DFT results

Q: What does r2SCAN+rVV10 give for the reaction O-SiH(NMe2)2* → O-SiH(NMeCH2)* + HNMe2 (hydrogen transfer between ligands; following O-H* + SiH(NMe2)3 → O-SiH(NMe2)2* + HNMe2; the grafted Si is bonded to one O of the surface) on amorphous SiO2 with 4.1 OH groups per square nanometer (1.45 nm² surface cell) (remark: not checked against measurements; one patch of a glass that a learned potential made)?
A: The reaction energy to separated products at the most favorable site found is 2.69 eV.

Q: What does DFT (r2SCAN) give for Ti substituting for Rh at the Σ3 (112)[1-10] symmetric tilt grain boundary in CsCl-type RhAl (one solute atom per 0.87 nm²) (remark: not checked against measurements)?
A: The solute segregation energy to the energetically preferred site from a substitutional site in bulk RhAl (negative if bound) is -0.68 eV.

Q: What does r2SCAN+rVV10 give for perovskite PbTiO3 ((001) film at -2% biaxial strain, space group P4mm) (remark: not checked against measurements)?
A: The effective coordination number (ECoN) of Ti is 4.9, the maximum Ti displacement from the ideal position is 0.31 Å and the maximum O displacement from the ideal position is 0.02 Å.

Task: estimate the ωB97X-D3(BJ) result for gaseous C3F8⁺ (doublet, cation of: octafluoropropane).
Answer: shortest C–F bond distance 1.281 Å, largest carbon–fluorine bond length 1.318 Å, smallest carbon-carbon bond distance 1.584 Å and longest C–C bond 2.109 Å

Task: estimate the LAK on r2SCAN geometries result for an O atom (neighbours Ga at 1.83 Å (which has 3 O), Zn at 1.95 Å (4 O), Zn at 2.01 Å (4 O); 3.25 Å from the defect) at an O vacancy (charge +1; the missing O was bonded to 1 Ga and 3 Zn; nearest metals Ga at 1.7 Å, Zn at 1.8 Å, Zn at 2.6 Å, Zn at 2.6 Å and Zn at 3.5 Å) in a-GaZnO (Ga:Zn = 1:2) (remark: a learned potential made the glass; this form is never the stable one in HSE06).
Answer: site-projected s spin magnetisation (PAW sphere) 0.005 electrons and atomic p spin population (PAW sphere) 0.065 electrons

Task: estimate the DFT (r2SCAN) result for near-interfacial V_O defect with one H atom added, a-Al2O3 on a-InGa3Zn2O8 (in the amorphous Al2O3, 5.2 Å away from interface 1) (remark: one site in one model; shallow levels aren't counted; the passivant doesn't stay bonded at the defect).
Answer: stable charge state at the a-InGa3Zn2O8 VBM 3 e and stable charge state with the Fermi level at the conduction band minimum of a-InGa3Zn2O8 1 e

Q: What does r2SCAN+rVV10 give for SiH2Cl2 adsorbed on AlN(0001) with NH2 on 3/4 of the top Al atoms and NH3 on the remaining 1/4 (molecular adsorption, coverage 1.00 nm⁻²) (remark: the slab has an unscreened polarization field)?
A: The shortest adsorbate-surface Cl(ads)···H(surf) contact (non-bonded) is 2.84 Å, the maximum change in Si–Cl bond length upon adsorption is 0.007 Å and the maximum change in Si–H bond length upon adsorption is -0.002 Å.

Q: What does r2SCAN-D4/SMD//B3LYP-D4 with 12 explicit outer waters give for the formation of the [Ge(C2H3O2)(OH)4]⁻ anion by H⁺ release from aqueous [Ge(C2H3O2)(OH)3(H2O)] (ligand, in any protonation state: acetate) (remark: the same calculation in ωB97M-V/SMD missed its lab check; the method's mean absolute error on like measurements is 2.6 log units)?
A: The pKa value at 25 °C is 2.8.

Q: What does optB86b-vdW give for monolayer α-In2Se3 (tetrahedral side up) sliding over monolayer α-In2Se3 (tetrahedral side down) from the AbBcA BaCcB to the AbBcA CbAaC configuration (biaxial strain ε = +2%, site order: bottom to top, uppercase = anion) (remark: not checked against measurements)?
A: The in-plane lattice constant held at that of the equally strained single layer is 4.128 Å, the change in the electrostatic potential jump, upper minus lower vacuum is -63.4 mV, the switchable 2D polarisation (half the magnitude of the change in vertical dipole per unit area) is 0.281 pC/m, the C11 (2D, monolayer) is 58.5 N/m and the C12 (2D, monolayer) is 22.1 N/m.

Q: What does DFT (r2SCAN) give for an O atom (bonded to 1 Ga and 3 Zn; 3.10 Å from the defect) at an O vacancy holding one H (charge -1; as H on metal; the missing O was bonded to 1 Ga and 3 Zn; nearest metals Ga at 1.7 Å, Zn at 2.0 Å, Zn at 2.5 Å, Zn at 2.6 Å and Zn at 3.3 Å) in amorphous In-Ga-Zn oxide (In:Ga:Zn = 1:1:4) (remark: not checked against measurements; a learned potential made the glass; it may ionize in a larger cell; metals trap two of the electrons, and in HSE06 such forms are almost never as stable as charge +1; includes a lasting rearrangement of the glass; without the cell's charged background, about 0.2 eV higher per unit of positive charge; with the core hole its sign may differ)?
A: The initial-state O 1s core-level binding energy shift relative to the O average in the defect-free film is -0.22 eV and the O 1s BE shift (initial state only, same atom, defective minus pristine) is -0.10 eV.

Q: What does DFT (PBEsol) give for the band of the up-and-down vibration of H bonded to three W (mixed with the in-plane vibration of H bonded to three W; 2 modes per cell) at the reacting site after the step H2 → H* + H* (H2 dissociates at a bond to H) on clean (110) surface of tungsten (cell area 1.1 nm²) (remark: such values missed their lab check in r2SCAN+rVV10; the product may have lower forms)?
A: The intensity-weighted harmonic frequency ΣI_iω_i/ΣI_i is 1248 1/cm.

Q: What does DFT (PBEsol) give for wurtzite AlN with 41.7% Sc on the cation sublattice (uniform switching path through layered-hexagonal, (0001) film, ε_biax = +2%, one quasirandom Al28Sc20N48 cell) (remark: not checked against measurements)?
A: The ferroelectric switching barrier is 31.6 meV per formula unit and the energy of the polarization-reversed state with respect to the starting state, for a fixed dopant arrangement is -1.5 meV per formula unit.

Task: estimate the CCSD(T)//PBE0-D3(BJ) result for the gas-phase reaction [CuEt]2 → 2 CuEt (remark: not checked against measurements; the dimer is a loose pair).
Answer: dissociation enthalpy at 298 K 149.3 kJ/mol

Task: estimate the DFT (PBEsol) result for NaSi6 (Cmcm) (r2SCAN structure, axes a < b < c).
Answer: Fermi velocity averaged over the Fermi surface 7.25 ×10⁵ m/s

Q: What does LAK on r2SCAN geometries give for an O atom (bonded to 2 In and 1 Ga at 1.87 to 2.17 Å) in a-InGaO (In:Ga = 3:1) (pristine, quenched model 3) (remark: such values missed their lab check; a learned potential made the glass)?
A: The oxygen-17 quadrupolar coupling C_Q is 5.22 MHz.

Task: estimate the LAK on r2SCAN geometries result for an In atom (bonded to 6 O; 3.39 Å from the defect) at interstitial H (charge -1; as H on metal; nearest metals Zn at 1.7 Å, In at 1.8 Å, In at 2.7 Å, Zn at 3.3 Å and In at 3.4 Å) in a-InGaZnO (In:Ga:Zn = 1:3:6) (remark: such values missed their lab check, which had only other elements; a learned potential made the glass; usually not the lowest form at this charge).
Answer: C_Q(¹¹⁵In) -213 MHz

Task: estimate the PBE0-D3(BJ) on r2SCAN+rVV10 geometries result for one CO2 molecule in hydrogenated amorphous carbon (a-C:H) with 36% H (modelled as C96H54) (at one cell's bottleneck, in a ring of 21 C atoms, centred 1.52 Å from the nearest atom of the undisturbed glass, closest contact O to H 1.83 Å) (remark: not checked against measurements; the glass is a bond-switching model; for the intact gas, which may also react with the glass).
Answer: permeation barrier (highest point on the lowest-barrier path through the glass, relative to the free gas) 2.01 eV and migration barrier from the lowest-energy site to the highest saddle point on the most favorable path through the glass 1.78 eV

Q: What does DFT (r2SCAN) give for planar-constrained hexagonal h-ZnO with 8.33% of the cations replaced by Li and 8.33% by In (stress-free, Zn40Li4In4O48 SQS supercell, one configuration) (remark: not checked against measurements)?
A: The ΔE relative to wurtzite is 72.7 meV per formula unit.

Task: estimate the hybrid DFT (HSE06) result for an O vacancy holding two H in amorphous In-Ga-Zn oxide (In:Ga:Zn = 2:1:1) (remark: a learned potential made the glass; not checked against measurements; the RPA puts such levels lower in energy).
Answer: standard deviation over sites of the Fermi level at which charge states +2 and 0 have equal formation energy 0.20 eV and std. dev. of ε(+2/0) across sites, each charge state taken after any hop to lower energy 0.26 eV

Task: estimate the r2SCAN with semicore states result for a Ga atom (bonded to 4 O at 1.83 to 1.90 Å) in amorphous In-Ga oxide (In:Ga = 2:1) (defect-free, quenched sample 1) (remark: such values missed their lab check; a learned potential made the glass).
Answer: ⁷¹Ga quadrupolar coupling constant C_Q -16.5 MHz

Task: estimate the PBEsol on r2SCAN geometries result for the ruthenium vacancy at the unstable stacking fault of the [001](110) slip system in ruthenium monoaluminide (Pm-3m, cubic) (remark: not checked against measurements; the reference site may not be converged; the straight path's top, though a path that relaxes sideways is lower).
Answer: E_seg at the site nearest the fault plane, negative for binding -0.731 eV

Q: What does DFT (PBEsol) give for In_4 on clean MgO(100) (lowest-energy isomer identified, without surface reaction) (remark: the same calculation in r2SCAN+rVV10 missed its lab check)?
A: The island binding energy per atom with respect to well-separated adatoms (> 0 if bound) is 1.20 eV, the single-atom removal energy, referenced to an isolated adatom on the surface is 2.24 eV, the energy released per atom on forming the adsorbed cluster from free gas-phase atoms (positive if exothermic) is 1.97 eV and the E_frag (2 + 2 atoms, fragments adsorbed) is 2.14 eV.

Task: estimate the LDA on r2SCAN+rVV10 geometries result for a wurtzite Al0.67Sc0.33N(0001) capacitor with short-circuited Pt(111) electrodes (8 cation planes thick, ordered alloy with zigzag chains of the rarer cation, fcc Pt strained to fit the film, single domain, with 1 N added for each outermost cation at its top interface, polarized toward the top interface) (remark: not checked against measurements).
Answer: E⊥ in the film (normal to the film plane, negative if opposing P) -0.1 MV/cm

Q: What does hybrid DFT (HSE06) give for a H interstitial defect in hexagonal lanthanum(III) oxide (charge 0, spin 1/2, about D3d symmetry, nucleus: La with 7 O at 2.37 to 2.74 Å and 1 H at 2.74 Å, 2.74 Å from the atom with the most spin, mean of 6 alike) (remark: this charge is never the stable one)?
A: The net unpaired spin inside the atomic Voronoi polyhedron is -0.004 electrons and the Nd↑ − Nd↓ in the atom's PAW sphere is -0.004 electrons.

Q: What does DFT (r2SCAN) give for an O atom (bonded to 3 In and 1 Zn; 3.55 Å from the defect) at interstitial H (charge -1; as a hydroxyl; nearest metals In at 2.6 Å, In at 2.6 Å, In at 2.6 Å, In at 2.7 Å and In at 3.4 Å) in a-InGaZnO (In:Ga:Zn = 10:1:1) (remark: such values missed their lab check; a learned potential made the glass; it may ionize in a larger cell; metals trap two of the electrons, and in HSE06 such forms are almost never as stable as charge +1)?
A: The oxygen-17 quadrupolar coupling C_Q is -1.15 MHz and the EFG asymmetry parameter η is 0.77.

Q: What does transition-state theory with Eckart tunneling on ωB97M-V//ωB97X-D3(BJ) give for the gas-phase abstraction SiH(CH3)3 + OH → Si(CH3)3 + H2O (remark: overstated, as the saddle lies below the reactants)?
A: The log₁₀ reaction probability per collision (100 °C, high-pressure limit) is -1.3, the log₁₀ reaction probability per collision (200 °C, high-pressure limit) is -1.5, the log₁₀ reaction probability per collision (300 °C, high-pressure limit) is -1.6 and the log₁₀ reaction probability per collision (400 °C, high-pressure limit) is -1.7.

Q: What does hybrid DFT (HSE06) give for a Hf atom (bonded to 2 H at 1.92 to 2.00 Å and 6 O at 2.09 to 2.57 Å; bonded to the added H; 1.3 Å into the monoclinic HfO2 from the interface) at an O vacancy with added 2 H (charge -2; 1.2 Å into the monoclinic HfO2 from the interface) in a stack of (001)-oriented monoclinic HfO2 on amorphous SiO2 (remark: one small model of the interface)?
A: The q_Hf (IAO, ground state) is 1.13 e.

Task: estimate the RPBE result for a single Co adatom on Co(0001) with Zn in a quarter of its top layer (remark: not checked against measurements; the added element's arrangement is assumed).
Answer: minimum activation energy for surface diffusion by hopping 0.780 eV

Task: estimate the HSE06 on r2SCAN geometries result for an O atom (neighbours Zn at 1.96 Å (which has 4 O), Zn at 2.06 Å (4 O), In at 2.10 Å (6 O), In at 2.21 Å (7 O); H at 2.28 Å; 2.28 Å from the defect) at interstitial H (charge 0; as H on metal; nearest metals Zn at 1.7 Å, Zn at 2.0 Å, In at 2.9 Å, In at 3.0 Å and In at 3.2 Å) in a-InGaZnO (In:Ga:Zn = 3:1:1) (remark: a learned potential made the glass; the structure isn't a minimum in HSE06; this form is never the stable one in HSE06).
Answer: site-projected s spin magnetisation (PAW sphere) 0.004 electrons and atomic p spin population (PAW sphere) 0.069 electrons

Q: What does r2SCAN+rVV10 give for a surface Ni atom (bonded to H and 4 Si, and to Si of the adsorbate; 0.3 Å above the adsorbate-free surface's top heavy atom) beside intact adsorbed SiH(NMe2)3 on clean NiSi(010) slab (Miller indices referred to the Pnma cell with b shortest) (coverage 0.89 × 10¹⁴ cm⁻²) (remark: the thin slab distorts; the surface is metastable, as it has a lower form; at best metastable, as a reacted form is lower)?
A: The Ni–H bond length is 1.52 Å, the distance from Ni to its nearest bonded Si neighbour is 2.28 Å, the longest Ni–Si bond length is 2.41 Å and the distance from surface Ni to the bonded Si atom of the adsorbate is 2.29 Å.

Task: estimate the RPBE at r2SCAN's lattice result for an Al dopant on an Y site adjacent to a Zr dopant on an Y site in cubic yttrium(III) oxide (charge -1, C1 symmetry, local vibrational mode: the only one found about its light atoms, mainly a stretch of O-Al) (remark: its lab check passed, but had no case like this; the structure may be metastable in r2SCAN).
Answer: harmonic frequency 642 1/cm

Q: What does LAK + Landauer transport give for hcp Ru(0001) / 3.5 F atoms nm⁻² / hcp Ru(0001) (bottom-to-top order, close-packed directions parallel) (remark: the same calculation in r2SCAN missed its lab check on sharp joins of pure metals; an idealized interface)?
A: The resistance–area product (RA) is 0.217 fΩ m², the mean reflection coefficient for electrons is 27.1 % and the Landauer conductance per unit area is 1.245 ×10¹⁵ S/m².